r2SCAN+rVV10 gives Rb₂Se₃Ti (space group Cmcm) a static permittivity of 11.8. r2SCAN predicts that AcPdSn (space group Imm2) has a density of 9.32 g/cm³, an energy above competing phases of -30 meV/atom, a cohesive energy of 4.55 eV/atom and a states at Fermi level of 0.41 per eV per atom.